When the gas-phase reaction [AlCl2(NMe2)]2 → 2 AlCl2(NMe2) is calculated with a collision-limit estimate on ωB97M(2)//PBE0-D3(BJ) (remark: not checked against measurements), the log10 of an upper bound on the high-pressure rate constant in s⁻¹ (200 °C) is -9.9, the log10 of an upper bound on the high-pressure rate constant in s⁻¹ (300 °C) is -4.6 and the log10 of an upper bound on the high-pressure rate constant in s⁻¹ (400 °C) is -0.9.

We ran HSE06-D3(BJ)//r²SCAN+rVV10 on RuO4 adsorbed on β-Si3N4(0001) surface terminated with 6.0 Si-H and 6.0 NH groups per nm² (surface cell area 1.50 nm²) (remark: not checked against measurements; an electron probably moves on adsorption) and found that its molecular adsorption energy (negative if bound) is -0.53 eV.

When a Ga atom (bonded to 3 C, and to N of the surface) of intact adsorbed GaMe3 on bare TiN(100) (coverage 0.86 per nm²) is calculated with r²SCAN+rVV10, the shortest bond length Ga-C is 1.99 Å, the longest bond length Ga-C is 2.02 Å, the bond length Ga-N (to the surface) is 2.07 Å and the height above the adsorbate-free surface's top heavy atom is 2.1 Å.

We ran ωB97M-V//ωB97X-D3(BJ) on the gas-phase dissociation FeI2(CO)3 → FeI(CO)3 + I (remark: not checked against measurements; a ground state's spin is unsure) and found that its bond dissociation energy at 0 K is 1.62 eV.

When O-deficient site (V_O) with 2 H added, close to the a-HfO2/a-In2O3 interface (0.6 Å into the a-In2O3 from interface 1) is calculated with HISS (remark: one site in one model; a lower structure may be missing; the passivant doesn't stay bonded at the defect; includes a wider rearrangement of the stack; not checked against measurements), the binding energy (positive if bound) relative to 2 free H atoms (Fermi level at the VBM of amorphous In2O3) is 13.81 eV and the binding energy (positive if bound) relative to 2 free H atoms (Fermi level at mid-gap of amorphous In2O3) is 10.85 eV.

We ran HSE06 ΔSCF on r²SCAN geometries on the nearest metal to an H on metal at interstitial H (charge -1) in amorphous Ga-Zn oxide (Ga:Zn = 1:1) (remark: not checked against measurements; a learned potential made the glass; without the cell's charged background, about 0.2 eV higher per unit of positive charge; some sites include a lasting rearrangement of the glass; most sites probably have a lower form) and found that its core-level Zn 2p binding-energy shift (relative to its element's mean in the defect-free film, mean over 6 sites where that is Zn) is -0.06 eV, its core-level Zn 2p binding-energy shift (relative to its element's mean in the defect-free film, lowest of 6 sites where that is Zn) is -0.58 eV and its core-level Zn 2p binding-energy shift (relative to its element's mean in the defect-free film, highest of 6 sites where that is Zn) is 0.38 eV.

We ran PBE0-D3(BJ) on the gas-phase reaction AlH2Br → AlHBr + H and found that its Al-H distance to the leaving ligand in the reactant is 1.574 Å, its total Wiberg-Mayer bond order to the leaving ligand is 0.90, its relaxed force constant of the bond that breaks is 220 N/m, its Bader charge on the leaving ligand in the reactant is -0.72 e and its electronic dissociation energy to unrelaxed fragments is 342 kJ/mol.

When the P21/c monoclinic phase of HfO2 with Al dopants on 6.25% of cation sites and Nb co-dopants on 6.25% (fully relaxed, single Hf28Al2Nb2O64 SQS) is calculated with r²SCAN+rVV10 (remark: not checked against measurements), the Hill bulk modulus is 204 GPa and the Hill shear modulus is 97 GPa.

We ran a collision-limit estimate on r²SCAN-D4//PBE0-D3(BJ) with Lindemann falloff on the gas-phase reaction AlH(CH3)Cl → AlH(CH3) + Cl (remark: not checked against measurements) and found that its log10 of an upper bound on the rate constant in s⁻¹ (300 °C, in 100 Pa of N2) is -29.1.

We ran r²SCAN+rVV10 on a ferroelectric o-phase (Pca21) Hf0.5Zr0.5O2 (001) layer between two grounded Ti-terminated TiN (111) contacts (8 cation planes thick, ordered alloy, rock-salt TiN strained to fit the film, abrupt single-domain model, polarization counted from cubic fluorite, polarized from bottom to top, with one O vacancy between cation planes 3 and 4 from the bottom, on a site that is fourfold in the bulk, one per 79 Å², neutral cell) (remark: not checked against measurements; the film became distorted at an interface) and found that its distance from the emptied site to the nearest Zr (after relaxation) is 2.09 Å, its distance from the emptied site to the nearest O (after relaxation) is 2.45 Å and its distance from the emptied site to the nearest Hf (after relaxation) is 2.24 Å.

When a carbon atom occupying a silicon lattice site in zircon-type hafnium orthosilicate is calculated with DFT-r2SCAN, the distance from the C atom to its nearest neighbour, O (charge -2) is 1.40 Å and the displacement of the C atom from the lattice site (charge -2) is 1.23 Å.

We ran HSE06 on r²SCAN geometries on an O atom (bonded to 2 In and 2 Zn; 3.17 Å from the defect) at an O vacancy holding one H (charge +1; as H on metal; the missing O was bonded to 1 In, 1 Ga and 1 Zn; nearest metals Ga at 1.6 Å, Zn at 2.0 Å, In at 2.4 Å, Zn at 3.5 Å and Zn at 3.7 Å) in non-crystalline In–Ga–Zn oxide with [In]:[Ga]:[Zn] = 2:1:2 (remark: such values missed their lab check; a learned potential made the glass; the sign means little, as η is near 1) and found that its quadrupole coupling C_Q of ¹⁷O is 1.83 MHz.